[DFT (LDA)] Hf₀.₅Zr₀.₅O₂ (Pca2₁) doped with Sn at 6.25% of the cation sublattice, zero pressure, one Hf₁₅Zr₁₅Sn₂O₆₄ SQS (remark: not checked against measurements): arithmetic mean of the Voigt and Reuss bulk moduli = 223 GPa, Hill average of the shear modulus, μH = 113 GPa
[LAK + Boltzmann transport with a constant relaxation time] Li3Ga2 (R-3m), r2SCAN structure (remark: the same calculation in r2SCAN missed its lab check on Hall coefficients for a constant mean free path): ordinary RH (B ∥ a, B → 0, 295 K) = 1.51 ×10⁻¹⁰ m³/C, RH (ordinary, B → 0, B ∥ c, T = 295 K, negative if electron-like) = 5.75 ×10⁻¹⁰ m³/C, direction-averaged ordinary low-field Hall coefficient RH at 295 K (negative for electrons) = 2.92 ×10⁻¹⁰ m³/C
[DFT (r2SCAN)] cubic Pt (Fm3̄m, cubic), three-layer (111) twin lamella, both boundaries taken together (remark: not checked against measurements): fault energy per unit area = 327 mJ/m², unrelaxed fault energy = 346 mJ/m²
[r2SCAN ΔSCF on r2SCAN+rVV10 geometries] α-quartz SiO2(0001) with 9.7 geminal silanols per nm², Hf atom (in Cl3Hf; bonded to 3 Cl, and to 2 O of the surface) of the adsorbed product of the step O-H* + HfCl4 → O-HfCl3* + HCl, coverage 0.70 per nm² (remark: its lab check passed, but had no case like this; its calibration, in a metal, may not carry over; the product may have lower forms; less sure for a transition metal in a compound): Hf 4f7/2 core-electron binding energy (CEBE) from the adsorbate-free substrate's vacuum level on a scale anchored to one measured line = 23.13 eV
[hybrid DFT (HSE06)] cubic Y₂O₃, vacancy-assisted diffusion of substitutional aluminum on yttrium sites, path: the lowest for long-range travel, charge -3 (remark: not checked against measurements): migration barrier Em = 2.17 eV
[PBE0-D3(BJ)] gaseous ZrCl3(NSi2H6), NSi2H6: disilylamido: permanent electric dipole moment = 2.36 D, E(HOMO) = -8.43 eV, theoretical energy difference between the LUMO and the HOMO = 6.23 eV, zero-point vibrational energy = 157.7 kJ/mol, standard entropy S° at 298 K = 477 J/(mol K), harmonic vibrational frequency of the most intense IR band = 925 cm^-1
[ωB97M-V//ωB97X-D3(BJ)] gaseous Ru(C6H6)(C4H6), name: (benzene)(butadiene)ruthenium: proportion of Ru 4d character in the vertically ionised molecular orbital = 51 %, proportion of C 2p character in the vertically ionised molecular orbital = 41 %, proportion of H 1s character in the vertically ionised molecular orbital = 4 %, RMS radius of the vertically ionized orbital = 1.8 Å
[RPBE ΔSCF on r2SCAN+rVV10 geometries] bare W(110) slab, Si atom (in ClSi; bonded to Cl, and to 4 W of the surface) of reacted Si2Cl6 (split into ClSi (on W), Cl2Si (on W) and 3 × Cl (on W)), at a coverage of 0.88/nm² (remark: its lab check passed, but had no case like this; other products may be lower): Si 2p3/2 core-electron binding energy (CEBE) from EF on a scale anchored to one measured line = 99.57 eV
[ωB97M-V//ωB97X-D3(BJ)] gas-phase dissociative ionization e⁻ + CoCl(tmeda) → Co(tmeda) + Cl⁺ + 2 e⁻, tmeda: tetramethylethylenediamine (remark: not checked against measurements; a ground state's spin is unsure): thermochemical onset at 0 K = 18.20 eV
[r2SCAN+rVV10] wurtzite Al₀.₆₇Sc₀.₃₃N alloyed with La at 16.7% of the cation sites, (0001) layer biaxially strained by -3%, one Al₂₄Sc₁₆La₈N₄₈ quasirandom cell, no configurational averaging: effective coordination number of N = 3.4, mean N bond length = 1.976 Å
[TASK on r2SCAN geometries] cubic ZnSe (F4̄3m, cubic), (110) antiphase boundary, with a lateral rigid-body shift off the ideal structure, periodically repeated every 30 Å (remark: not checked against measurements): theoretical decrease in band gap = 1.686 eV, valence band edge shift with respect to the perfect crystal = 0.828 eV, conduction band minimum relative to that of the pristine bulk = -0.858 eV
[B2GP-PLYP-D3(BJ)//ωB97X-D3(BJ)] reaction NbCl₅(AsH₃)(g) + e⁻ → NbCl₅(g) + AsH₃⁺(g) + 2e⁻ (remark: not checked against measurements): thermochemical onset at 0 K = 10.24 eV
[LDA on r2SCAN+rVV10 geometries] a free-standing (111) film of 5 cation layers cut from polar orthorhombic (Pca21) Hf0.5Zr0.5O2, polar axis c, Hf and Zr in alternate planes, with 1 HCl taken up on each face per 45 Å² cell (remark: not checked against measurements; sensitive to the arrangement of H): E_vac(P+ face) − E_vac(P− face) = -1.45 eV
[r2SCAN+rVV10] clean GaN(0001)-2×2 with Ga adatoms, band of the Ga-O stretch of OH bonded to Ga (one mode per cell) at the reacting site after the step H2O(g) → OH* + H* (at an adatom and the nearest rest atom (bare Ga and bare Ga)), A_cell = 1.0 nm² (remark: the product may have lower forms): harmonic frequency = 635 cm^-1, harmonic wavenumber ν̃ of the deuterated analogue (D instead of H) = 648 cm^-1
[transition-state theory on ωB97M-V//PBE0-D3(BJ)] the gas-phase reaction Nb(OEt)5 → Nb(OH)(OEt)4 + C2H4 (remark: not checked against measurements): base-10 logarithm of the high-pressure limiting rate constant (in s⁻¹) at 200 °C = -14.9, base-10 logarithm of the high-pressure limiting rate constant (in s⁻¹) at 300 °C = -9.9, base-10 logarithm of the high-pressure limiting rate constant (in s⁻¹) at 400 °C = -6.3
[DFT (r2SCAN)] noncentrosymmetric orthorhombic Pca2₁ polymorph of Hf₀.₅Zr₀.₅O₂, -1% biaxially strained (111) film, disorder represented by a single Hf₁₆Zr₁₆O₆₄ SQS, concerted polarization flip, polar and spacer layers exchanging roles (remark: not checked against measurements): switching barrier Eb = 58.1 meV per formula unit, spontaneous polarization Ps (half the switched charge along c) = 54.0 μC/cm²